Relaxed structures from a DFT study of a regular O atom near the interface of nitrided SiO2 on the polar faces of 4H-SiC

They can include metastable forms and reference structures, such as a clean host or a free molecule. Learned potentials proposed many of the starting structures, and made any amorphous part.

A reaction's end (C83H4N13O62Si122, charge +1), relaxed in r2SCAN:
284
Lattice="11.0972 0 0 -0.4268 11.089 0 -0.4669 -0.38 26.8402" pbc="T T T"
H 10.193 2.064 0.095
C 7.99 0.7 0.557
C 2.029 2.043 0.7
C 3.279 7.282 0.687
C 0.209 7.941 0.693
C 10.171 2.963 0.75
C 6.338 6.496 0.753
N 5.004 1.36 0.923
C 1.214 5.048 0.853
N 8.37 8.762 0.89
N 5.401 9.552 0.866
N 2.442 10.238 0.943
N 10.523 10.947 0.923
N 7.077 3.585 0.959
N 4.185 4.27 0.967
N 9.243 5.788 0.991
Si 5.022 7.835 1.278
Si 1.993 8.539 1.346
Si 10.038 9.246 1.318
Si 7.09 9.973 1.262
Si 1.583 0.31 1.371
Si 9.671 0.969 1.433
Si 6.665 1.884 1.367
Si 3.762 2.575 1.365
Si 0.819 3.321 1.426
Si 8.723 4.125 1.414
Si 5.826 4.766 1.435
Si 2.944 5.509 1.423
Si 8.04 7.051 1.407
Si 4.135 10.741 1.367
Si -0.161 6.232 1.462
C 6.705 1.839 3.248
C 4.992 7.756 3.194
C 1.991 8.483 3.234
C 10.122 9.219 3.221
C 7.128 10.011 3.188
C 4.14 10.717 3.249
C 1.575 0.364 3.251
C 9.679 1.115 3.259
C 3.71 2.575 3.256
C 0.743 3.317 3.281
C 8.836 4.058 3.273
C 5.854 4.809 3.297
C 2.88 5.55 3.288
C -0.121 6.271 3.309
C 7.982 7.036 3.276
Si 6.271 0.121 3.888
Si 3.288 0.854 3.899
Si 0.313 1.591 3.902
Si 8.391 2.342 3.908
Si 5.421 3.075 3.906
Si 2.456 3.817 3.917
Si 10.547 4.547 3.919
Si 7.555 5.309 3.919
Si 4.582 6.048 3.908
Si 1.59 6.772 3.912
Si 9.689 7.516 3.915
Si 6.696 8.274 3.865
Si 3.71 8.989 3.871
Si 0.722 9.721 3.886
Si 8.829 10.447 3.879
C 6.275 0.123 5.783
C 3.289 0.859 5.787
C 0.301 1.595 5.781
C 8.409 2.339 5.788
C 5.43 3.079 5.789
C 2.446 3.821 5.794
C 10.547 4.554 5.794
C 7.559 5.307 5.795
C 4.58 6.049 5.791
C 1.586 6.777 5.797
C 9.688 7.521 5.794
C 6.695 8.266 5.769
C 3.711 8.99 5.774
C 0.726 9.723 5.776
C 8.834 10.463 5.767
Si 1.583 0.356 6.408
Si 9.689 1.098 6.404
Si 6.703 1.846 6.425
Si 3.726 2.587 6.417
Si 0.736 3.324 6.415
Si 8.834 4.072 6.414
Si 5.851 4.81 6.425
Si 2.876 5.55 6.42
Si -0.127 6.289 6.416
Si 7.979 7.034 6.422
Si 4.994 7.77 6.423
Si 2.008 8.499 6.428
Si 10.119 9.241 6.423
Si 7.124 9.982 6.417
Si 4.14 10.715 6.42
C 1.585 0.355 8.282
C 9.69 1.095 8.276
C 6.706 1.852 8.308
C 3.732 2.594 8.291
C 0.736 3.328 8.289
C 8.829 4.079 8.28
C 5.849 4.811 8.309
C 2.878 5.552 8.294
C -0.132 6.298 8.288
C 7.981 7.034 8.31
C 4.993 7.767 8.31
C 2.006 8.501 8.321
C 10.12 9.249 8.309
C 7.126 9.984 8.304
C 4.139 10.717 8.311
Si -0.116 -0.115 8.942
Si 7.986 0.619 8.941
Si 4.997 1.357 8.946
Si 2.035 2.07 8.895
Si 10.094 2.829 8.874
Si 7.132 3.584 8.942
Si 1.165 5.086 8.897
Si 9.269 5.796 8.939
Si 6.273 6.537 8.949
Si 8.412 8.762 8.947
Si 4.145 4.318 8.953
Si 3.289 7.27 8.962
Si 0.293 8.011 8.958
Si 5.42 9.486 8.953
Si 2.43 10.226 8.961
C 10.088 2.83 10.721
C -0.108 -0.103 10.844
C 7.989 0.627 10.835
C 4.993 1.361 10.838
C 2.045 2.063 10.753
C 7.14 3.591 10.833
C 1.166 5.101 10.755
C 9.273 5.796 10.837
C 6.277 6.539 10.842
C 8.415 8.773 10.837
C 4.148 4.322 10.859
C 3.281 7.264 10.866
C 0.281 8.012 10.864
C 5.415 9.479 10.85
C 2.425 10.224 10.87
Si 0.734 3.329 11.163
Si 9.711 1.139 11.446
Si 8.867 4.06 11.447
Si 7.991 7.042 11.446
Si 1.591 0.39 11.511
Si 6.701 1.868 11.45
Si 3.706 2.595 11.472
Si 5.867 4.817 11.486
Si 2.846 5.535 11.498
Si -0.119 6.271 11.498
Si 4.987 7.747 11.5
Si 1.986 8.49 11.496
Si 10.119 9.276 11.485
Si 7.12 9.994 11.465
Si 4.142 10.722 11.472
C 0.736 3.326 12.886
C 9.727 1.169 13.342
C 6.686 1.882 13.318
C 8 7.056 13.309
C 3.691 2.609 13.379
C 8.903 4.05 13.364
C 5.906 4.831 13.398
C 2.827 5.501 13.435
C 4.971 7.722 13.419
C 1.97 8.484 13.378
C 10.114 9.311 13.393
C 7.112 10.007 13.352
C 4.14 10.711 13.361
C 1.595 0.415 13.5
C -0.126 6.251 13.451
Si 0.36 1.837 13.911
Si 8.409 2.358 13.934
Si 2.215 3.734 13.902
Si -0.372 4.381 13.913
Si 7.664 5.33 13.935
Si 3.687 8.982 13.937
Si 6.258 0.159 13.96
Si 3.337 0.887 14.019
Si 5.425 3.129 13.999
Si 9.679 7.583 13.967
Si 6.7 8.261 13.982
Si 8.806 10.553 13.957
Si 4.555 5.964 14.061
Si 1.57 6.732 14.091
Si 0.72 9.743 14.079
C 0.737 3.298 15.208
H 6.71 8.252 15.463
O 3.644 0.973 15.643
O 8.394 2.198 15.573
O 7.953 5.455 15.551
O 3.492 8.945 15.56
O 8.557 10.742 15.594
N 6.306 0.415 15.706
O 4.56 5.692 15.702
N 9.507 7.782 15.679
N 5.381 3.112 15.762
N 0.739 9.434 15.828
N 1.636 6.8 15.869
Si 7.929 0.763 16.206
Si 5.061 1.473 16.306
H 0.721 3.273 16.297
Si 2.138 8.443 16.3
Si 8.988 6.326 16.442
Si 5.018 4.51 16.74
O 10.36 5.45 16.712
Si -0.62 8.784 16.709
Si 0.614 6.264 17.183
O 6.122 5.191 17.73
O 0.033 7.692 17.734
O 7.93 0.893 17.786
O 3.914 3.95 17.833
O 8.227 6.784 17.764
O 2.6 8.428 17.828
O 9.763 9.701 17.838
O 4.906 1.532 17.923
Si 6.873 6.374 18.531
O 1.169 5.669 18.612
O 5.958 7.705 18.696
O 0.263 0.676 18.84
Si 3.991 2.609 18.752
O 2.506 2.014 18.963
Si 10.003 10.485 19.225
Si 7.623 0.407 19.285
O 6.017 10.376 19.325
Si 2.468 8.878 19.356
O 2.062 10.443 19.357
Si 1.715 0.763 19.561
Si 5.53 8.871 19.736
O 8.992 -0.243 19.806
O 7.433 5.852 19.95
Si 0.694 6.4 20.019
O 3.943 8.81 20.002
O 10.154 6.24 20.129
O 1.432 7.864 20.098
O 7.418 1.752 20.159
O 4.619 2.83 20.219
O -0.38 9.825 20.566
Si 8.808 5.557 20.752
O 8.922 3.929 20.873
O 6.223 8.497 21.145
O 1.426 0.883 21.169
Si 7.914 2.747 21.345
O 1.225 5.677 21.381
Si 5.114 2.657 21.739
Si 0.214 10.695 21.82
O 6.539 3.415 21.912
O 5.414 1.117 22.176
O 8.582 6.176 22.224
O 7.568 10.495 22.185
O 8.66 1.895 22.52
Si 6.588 9.259 22.5
O 3.963 3.175 22.741
O 10.529 0.076 22.768
O 1.266 9.93 22.796
Si 8.98 0.379 22.996
Si 1.33 5.846 22.975
O 5.294 9.848 23.267
O 2.421 6.951 23.426
O 7.33 8.221 23.447
Si 5.271 0.277 23.546
Si 7.728 6.672 23.477
O 1.81 4.434 23.583
O 6.405 5.756 23.669
O -0.058 6.271 23.691
O 3.716 0.261 23.916
Si 3.176 3.715 24.032
Si 2.03 10.381 24.156
O 8.663 0.089 24.584
O 6.154 0.911 24.786
O 4.202 4.721 24.778
Si 5.309 5.893 24.836
O 8.649 6.63 24.794
O 4.611 7.359 24.767
Si 3.008 7.555 24.798
O 2.559 9.083 24.94
Si 10.155 6.19 25.034
O 1.477 0.164 25.105
O 2.65 2.576 25.065
O -0.044 2.236 25.194
O 8.283 2.442 25.368
O 10.018 4.59 25.38
Si 7.612 0.912 25.505
Si 1.436 1.682 25.659
Si 9.752 3.061 25.688
O 2.509 6.716 26.111
O -0.267 7.215 26.113
O 6.155 5.841 26.21
H 0.799 4.681 26.602

A reaction's end (C83H4N13O62Si122, charge +1), relaxed in r2SCAN:
284
Lattice="11.0972 0 0 -0.4268 11.089 0 -0.4669 -0.38 26.8402" pbc="T T T"
H 8.921 0.425 0.237
C 7.827 0.625 0.394
C 2.047 2.06 0.711
C 3.281 7.277 0.691
C 0.208 7.951 0.684
C 10.145 2.95 0.802
C 6.345 6.508 0.75
N 5.032 1.371 0.923
C 1.225 5.065 0.858
N 8.377 8.788 0.883
N 5.38 9.531 0.868
N 2.469 10.243 0.943
N 10.577 10.987 0.927
N 7.111 3.605 0.972
N 4.206 4.282 0.972
N 9.258 5.819 1.008
Si 7.054 9.943 1.25
Si 5.015 7.823 1.286
Si 2 8.542 1.337
Si 10.05 9.278 1.319
Si 1.636 0.326 1.374
Si 6.683 1.924 1.363
Si 3.778 2.59 1.364
Si 0.806 3.349 1.43
Si 8.782 4.146 1.448
Si 5.85 4.778 1.441
Si 2.954 5.512 1.429
Si 8.052 7.067 1.404
Si 4.149 10.746 1.371
Si 9.97 1.225 1.452
Si -0.15 6.252 1.47
C 6.735 1.849 3.238
C 5 7.764 3.199
C 2.001 8.496 3.23
C 10.136 9.239 3.215
C 7.136 10.029 3.171
C 1.6 0.378 3.257
C 9.7 1.137 3.252
C 3.73 2.587 3.258
C 0.763 3.335 3.293
C 8.845 4.089 3.305
C 5.869 4.825 3.303
C 2.894 5.561 3.294
C -0.108 6.287 3.317
C 7.99 7.056 3.276
C 4.156 10.73 3.251
Si 6.287 0.136 3.885
Si 3.309 0.868 3.905
Si 0.346 1.612 3.92
Si 8.413 2.368 3.912
Si 5.44 3.089 3.905
Si 2.474 3.83 3.922
Si 10.562 4.564 3.933
Si 7.566 5.33 3.931
Si 4.593 6.058 3.914
Si 1.603 6.784 3.915
Si 9.699 7.533 3.914
Si 6.705 8.289 3.864
Si 3.72 9.001 3.871
Si 0.737 9.736 3.885
Si 8.844 10.47 3.857
C 6.287 0.137 5.78
C 3.303 0.872 5.791
C 0.314 1.607 5.791
C 8.422 2.351 5.79
C 5.445 3.09 5.788
C 2.46 3.832 5.799
C 10.56 4.568 5.805
C 7.568 5.324 5.805
C 4.59 6.06 5.795
C 1.598 6.789 5.8
C 9.698 7.536 5.793
C 6.704 8.282 5.768
C 3.721 9.002 5.774
C 0.737 9.735 5.776
C 8.844 10.479 5.753
Si 1.597 0.366 6.412
Si 9.698 1.108 6.404
Si 6.716 1.857 6.426
Si 3.74 2.599 6.42
Si 0.749 3.339 6.421
Si 8.844 4.086 6.418
Si 5.862 4.822 6.429
Si 2.887 5.562 6.424
Si -0.117 6.304 6.419
Si 7.988 7.05 6.425
Si 5.003 7.782 6.423
Si 2.018 8.511 6.429
Si 10.127 9.256 6.419
Si 7.136 9.996 6.413
Si 4.152 10.726 6.42
C 1.594 0.365 8.284
C 9.698 1.104 8.276
C 6.715 1.862 8.308
C 3.742 2.603 8.293
C 0.745 3.338 8.293
C 8.836 4.089 8.283
C 5.856 4.821 8.311
C 2.886 5.562 8.297
C -0.125 6.309 8.29
C 7.989 7.046 8.312
C 5.001 7.778 8.31
C 2.014 8.512 8.322
C 10.127 9.261 8.306
C 7.135 9.995 8.301
C 4.149 10.727 8.311
Si -0.108 -0.105 8.943
Si 7.994 0.629 8.941
Si 5.005 1.366 8.946
Si 2.043 2.08 8.896
Si 10.102 2.839 8.875
Si 7.139 3.593 8.943
Si 1.172 5.097 8.899
Si 9.276 5.806 8.941
Si 8.42 8.773 8.947
Si 4.152 4.327 8.955
Si 6.28 6.547 8.95
Si 3.296 7.28 8.963
Si 0.3 8.023 8.959
Si 5.428 9.495 8.953
Si 2.439 10.235 8.962
C 10.093 2.837 10.721
C -0.103 -0.095 10.844
C 7.995 0.635 10.834
C 4.998 1.367 10.837
C 2.05 2.07 10.754
C 7.145 3.599 10.833
C 1.171 5.108 10.757
C 9.277 5.803 10.838
C 6.281 6.547 10.842
C 8.42 8.781 10.837
C 5.42 9.487 10.849
C 4.152 4.33 10.859
C 3.285 7.273 10.866
C 0.285 8.02 10.864
C 2.43 10.231 10.869
Si 0.738 3.336 11.163
Si 9.715 1.146 11.447
Si 6.706 1.874 11.449
Si 8.872 4.066 11.447
Si 7.995 7.05 11.446
Si 1.595 0.396 11.512
Si 3.71 2.602 11.471
Si 5.871 4.824 11.485
Si 2.85 5.542 11.499
Si -0.115 6.278 11.499
Si 4.992 7.755 11.501
Si 1.99 8.498 11.497
Si 10.123 9.283 11.486
Si 7.125 10.001 11.464
Si 4.146 10.728 11.471
C 0.738 3.331 12.886
C 9.73 1.174 13.343
C 6.688 1.887 13.316
C 8.001 7.061 13.308
C 7.113 10.012 13.349
C 3.692 2.613 13.377
C 8.905 4.053 13.364
C 5.907 4.835 13.396
C 2.829 5.507 13.434
C 4.972 7.728 13.419
C 1.971 8.489 13.38
C 10.115 9.315 13.393
C 4.14 10.715 13.36
C 1.595 0.419 13.499
C -0.124 6.256 13.451
Si 0.362 1.842 13.911
Si 8.41 2.362 13.935
Si 2.218 3.739 13.901
Si -0.37 4.386 13.914
Si 7.664 5.333 13.933
Si 3.686 8.987 13.94
Si 6.257 0.164 13.956
Si 3.337 0.891 14.016
Si 5.426 3.131 13.995
Si 9.678 7.586 13.967
Si 6.702 8.267 13.981
Si 8.807 10.557 13.955
Si 4.556 5.97 14.057
Si 1.571 6.736 14.093
Si 0.719 9.747 14.081
C 0.74 3.303 15.207
O 7.948 5.454 15.548
H 6.712 8.26 15.462
O 3.637 0.974 15.641
O 8.391 2.196 15.574
O 3.487 8.949 15.564
O 8.554 10.743 15.59
N 6.299 0.416 15.699
O 4.559 5.696 15.697
N 9.501 7.78 15.678
N 5.378 3.111 15.754
N 0.733 9.434 15.829
N 1.634 6.803 15.872
Si 7.922 0.76 16.201
Si 5.056 1.474 16.303
H 0.725 3.278 16.296
Si 2.133 8.446 16.305
Si 8.984 6.322 16.441
Si 5.001 4.504 16.729
O 10.359 5.449 16.705
Si -0.627 8.782 16.708
Si 0.61 6.263 17.185
O 6.106 5.163 17.729
O 0.026 7.692 17.734
O 7.907 0.873 17.779
O 3.871 3.943 17.794
O 8.219 6.763 17.764
O 2.587 8.434 17.833
O 9.741 9.694 17.832
O 4.893 1.539 17.92
Si 6.863 6.345 18.526
O 1.156 5.661 18.613
Si 3.973 2.621 18.74
O 5.949 7.676 18.683
O 0.287 0.646 18.834
O 2.511 1.996 19.011
Si 9.999 10.477 19.216
Si 7.611 0.394 19.282
O 6.032 10.335 19.341
Si 2.465 8.855 19.372
O 2.075 10.423 19.405
Si 1.718 0.738 19.593
Si 5.529 8.829 19.74
O 9.005 -0.203 19.802
O 7.418 5.817 19.944
Si 0.676 6.38 20.026
O 3.943 8.773 20.006
O 7.387 1.75 20.133
O 10.134 6.223 20.121
O 1.428 7.837 20.107
O 4.62 2.918 20.184
O -0.407 9.79 20.555
Si 8.792 5.539 20.753
O 8.907 3.911 20.886
O 6.209 8.417 21.146
O 1.389 0.841 21.196
Si 7.896 2.722 21.333
O 1.181 5.648 21.392
Si 5.095 2.643 21.694
Si 0.172 10.643 21.826
O 6.526 3.369 21.929
O 5.339 1.063 22.02
O 7.557 10.417 22.121
O 8.563 6.177 22.216
O 8.632 1.836 22.485
Si 6.572 9.199 22.491
O 3.964 3.12 22.736
O 10.487 0.013 22.782
O 1.196 9.853 22.809
Si 8.933 0.318 22.952
Si 1.284 5.779 22.991
O 5.277 9.834 23.223
Si 5.193 0.258 23.409
O 2.34 6.917 23.445
Si 7.714 6.629 23.489
O 7.298 8.18 23.476
O 1.815 4.373 23.561
O 6.391 5.707 23.663
O -0.107 6.124 23.736
O 3.644 0.221 23.783
Si 3.175 3.659 24.025
Si 1.995 10.332 24.137
O 8.522 0.033 24.522
O 6.036 0.994 24.623
O 4.584 7.312 24.709
O 4.194 4.671 24.776
Si 5.29 5.853 24.823
O 8.623 6.539 24.809
Si 2.986 7.521 24.786
O 2.575 9.06 24.927
O 1.493 0.112 25.135
O 2.643 2.523 25.056
Si 10.112 6.052 25.088
O -0.068 2.137 25.215
Si 7.469 0.933 25.36
O 8.237 2.384 25.365
O 9.97 4.464 25.467
Si 1.425 1.64 25.666
Si 9.727 2.905 25.805
O 2.513 6.701 26.119
O -0.3 7.143 26.122
O 6.128 5.845 26.205
H 0.804 4.692 26.608

A reaction's end (C83H4N13O62Si122, charge +1), relaxed in HSE06:
284
Lattice="11.0972 0 0 -0.4268 11.089 0 -0.4669 -0.38 26.8402" pbc="T T T"
H 10.192 2.062 0.111
C 7.996 0.698 0.572
C 2.037 2.044 0.716
C 3.283 7.284 0.698
C 0.206 7.937 0.699
C 10.171 2.955 0.774
C 6.335 6.498 0.763
N 5.007 1.359 0.947
C 1.214 5.047 0.873
N 8.37 8.761 0.913
N 5.403 9.551 0.891
N 10.527 10.946 0.944
N 7.079 3.584 0.981
N 4.188 4.269 0.99
N 9.242 5.786 1.015
N 2.445 10.236 0.964
Si 5.022 7.836 1.302
Si 10.04 9.245 1.336
Si 7.092 9.972 1.282
Si 1.586 0.309 1.388
Si 6.669 1.883 1.385
Si 3.767 2.575 1.386
Si 0.822 3.318 1.443
Si 8.723 4.124 1.435
Si 2.947 5.51 1.44
Si 8.039 7.051 1.425
Si 1.992 8.536 1.361
Si 4.137 10.741 1.39
Si 9.675 0.968 1.451
Si 5.828 4.766 1.454
Si -0.163 6.231 1.48
C 4.992 7.756 3.211
C 1.991 8.482 3.247
C 10.123 9.218 3.235
C 7.129 10.012 3.203
C 1.577 0.364 3.265
C 9.68 1.114 3.275
C 6.708 1.838 3.263
C 3.711 2.575 3.272
C 0.745 3.316 3.296
C 8.838 4.057 3.29
C 5.855 4.81 3.313
C 2.881 5.551 3.303
C -0.121 6.271 3.325
C 7.981 7.035 3.291
C 4.141 10.716 3.268
Si 6.272 0.121 3.902
Si 3.289 0.853 3.913
Si 0.314 1.591 3.915
Si 8.393 2.341 3.922
Si 5.423 3.075 3.918
Si 2.457 3.817 3.928
Si 10.549 4.546 3.931
Si 7.556 5.309 3.932
Si 4.583 6.048 3.921
Si 1.591 6.772 3.924
Si 9.688 7.516 3.927
Si 6.695 8.275 3.878
Si 3.709 8.988 3.885
Si 0.723 9.721 3.897
Si 8.831 10.446 3.891
C 6.275 0.123 5.793
C 3.29 0.859 5.797
C 0.301 1.594 5.79
C 8.41 2.338 5.797
C 5.431 3.079 5.797
C 2.446 3.821 5.803
C 10.547 4.553 5.803
C 7.559 5.307 5.805
C 4.58 6.049 5.8
C 1.587 6.777 5.805
C 9.688 7.521 5.803
C 6.695 8.267 5.778
C 3.711 8.989 5.783
C 0.726 9.723 5.784
C 8.834 10.463 5.775
Si 1.583 0.356 6.413
Si 9.689 1.097 6.409
Si 6.703 1.845 6.431
Si 3.726 2.587 6.423
Si 0.736 3.324 6.42
Si 8.834 4.072 6.419
Si 5.852 4.81 6.431
Si 2.876 5.551 6.425
Si -0.128 6.289 6.42
Si 7.978 7.034 6.428
Si 4.994 7.77 6.429
Si 2.008 8.499 6.434
Si 10.119 9.241 6.428
Si 7.124 9.982 6.423
Si 4.14 10.714 6.426
C 1.584 0.354 8.284
C 9.689 1.093 8.278
C 6.705 1.852 8.311
C 3.733 2.594 8.293
C 0.736 3.327 8.293
C 8.828 4.08 8.282
C 5.849 4.811 8.312
C 2.879 5.552 8.296
C -0.133 6.298 8.289
C 7.981 7.034 8.313
C 4.992 7.767 8.313
C 2.005 8.501 8.325
C 10.119 9.249 8.312
C 7.125 9.983 8.307
C 4.139 10.716 8.315
Si -0.116 -0.115 8.943
Si 7.985 0.619 8.941
Si 4.996 1.357 8.946
Si 2.035 2.069 8.893
Si 10.093 2.829 8.871
Si 7.131 3.584 8.941
Si 1.165 5.087 8.895
Si 9.268 5.796 8.939
Si 6.272 6.537 8.95
Si 8.411 8.762 8.946
Si 4.145 4.318 8.954
Si 3.288 7.269 8.963
Si 0.292 8.011 8.959
Si 5.419 9.485 8.954
Si 2.43 10.225 8.962
C 2.046 2.061 10.748
C 10.085 2.829 10.714
C 1.166 5.103 10.75
C -0.108 -0.103 10.84
C 7.988 0.628 10.831
C 4.992 1.36 10.834
C 7.139 3.592 10.829
C 9.272 5.795 10.833
C 6.275 6.539 10.839
C 8.414 8.774 10.833
C 5.413 9.478 10.847
C 4.148 4.323 10.856
C 3.28 7.264 10.862
C 0.278 8.011 10.86
C 2.423 10.223 10.866
Si 0.733 3.329 11.145
Si 9.709 1.138 11.439
Si 6.699 1.868 11.442
Si 8.867 4.059 11.439
Si 7.991 7.043 11.438
Si 1.59 0.39 11.507
Si 3.705 2.596 11.465
Si 5.866 4.817 11.481
Si 2.845 5.535 11.493
Si -0.12 6.27 11.492
Si 4.986 7.745 11.495
Si 1.984 8.489 11.488
Si 10.117 9.276 11.478
Si 7.119 9.995 11.457
Si 4.14 10.721 11.465
C 0.734 3.326 12.866
C 9.728 1.169 13.332
C 6.683 1.884 13.308
C 8 7.057 13.298
C 7.108 10.008 13.34
C 3.688 2.611 13.369
C 8.904 4.049 13.352
C 5.907 4.831 13.39
C 2.825 5.499 13.426
C -0.128 6.249 13.44
C 4.968 7.719 13.411
C 1.966 8.482 13.368
C 10.111 9.312 13.382
C 4.137 10.71 13.351
C 1.592 0.416 13.489
Si 6.255 0.162 13.947
Si 0.358 1.838 13.89
Si 8.407 2.357 13.92
Si 2.21 3.733 13.883
Si -0.373 4.379 13.895
Si 7.667 5.331 13.921
Si 3.683 8.98 13.925
Si 8.801 10.554 13.945
Si 3.336 0.888 14.004
Si 5.422 3.129 13.989
Si 9.678 7.582 13.954
Si 6.699 8.262 13.967
Si 4.553 5.961 14.051
Si 1.566 6.731 14.081
Si 0.717 9.742 14.064
C 0.734 3.297 15.179
H 6.712 8.256 15.447
O 7.963 5.457 15.533
O 3.485 8.941 15.545
O 3.644 0.975 15.625
O 8.392 2.197 15.556
O 8.547 10.745 15.577
N 6.301 0.421 15.688
N 5.376 3.113 15.749
O 4.555 5.683 15.69
N 9.508 7.782 15.665
N 0.736 9.431 15.807
N 1.632 6.8 15.857
Si 7.923 0.766 16.186
Si 5.057 1.476 16.288
H 0.717 3.269 16.267
Si 2.129 8.442 16.279
Si 8.993 6.326 16.426
Si 5.019 4.508 16.73
O 10.363 5.451 16.696
Si -0.617 8.783 16.692
Si 0.611 6.266 17.172
O 6.123 5.196 17.713
O 8.227 6.78 17.745
O 0.03 7.691 17.717
O 7.921 0.896 17.765
O 3.928 3.948 17.833
O 2.582 8.445 17.806
O 9.788 9.707 17.825
O 4.901 1.532 17.903
Si 6.879 6.37 18.518
O 1.161 5.673 18.602
Si 3.992 2.602 18.741
O 5.969 7.699 18.696
O 0.265 0.684 18.83
O 2.506 2.01 18.942
Si 10.01 10.492 19.212
Si 7.622 0.4 19.259
Si 2.461 8.882 19.337
O 6.02 10.369 19.299
O 2.057 10.445 19.359
Si 1.714 0.767 19.551
Si 5.528 8.871 19.721
O 8.991 -0.251 19.773
O 7.445 5.845 19.933
Si 0.692 6.403 20.011
O 3.94 8.807 19.968
O 7.419 1.737 20.143
O 10.156 6.23 20.131
O 1.427 7.867 20.076
O 4.606 2.8 20.217
O -0.381 9.851 20.566
Si 8.81 5.54 20.742
O 8.92 3.913 20.851
O 6.201 8.516 21.14
O 1.427 0.902 21.155
Si 7.909 2.736 21.325
O 1.223 5.699 21.382
Si 5.113 2.648 21.734
Si 0.215 10.723 21.816
O 6.535 3.412 21.88
O 5.424 1.121 22.195
O 8.576 6.139 22.221
O 7.604 10.473 22.177
O 8.639 1.89 22.511
Si 6.603 9.258 22.492
O 3.974 3.174 22.741
O 10.536 0.11 22.765
O 1.266 9.965 22.796
Si 8.982 0.383 22.992
Si 1.329 5.842 22.976
O 5.333 9.861 23.284
O 2.407 6.947 23.445
O 7.337 8.199 23.417
Si 7.734 6.654 23.472
Si 5.288 0.28 23.564
O 1.821 4.426 23.557
O 6.413 5.747 23.692
O -0.054 6.246 23.712
O 3.735 0.248 23.931
Si 3.182 3.716 24.025
Si 2.034 10.39 24.159
O 8.659 0.094 24.578
O 6.161 0.916 24.807
O 4.199 4.726 24.773
Si 5.304 5.897 24.843
O 8.658 6.632 24.786
O 4.605 7.359 24.751
Si 3.005 7.557 24.806
O 2.543 9.081 24.934
Si 10.156 6.187 25.05
O 1.492 0.178 25.113
O 2.652 2.588 25.067
O -0.033 2.249 25.223
O 8.299 2.436 25.39
O 10.01 4.593 25.415
Si 7.621 0.911 25.517
Si 1.448 1.692 25.673
Si 9.76 3.063 25.716
O 2.529 6.736 26.135
O -0.277 7.209 26.136
O 6.124 5.856 26.23
H 0.794 4.681 26.624
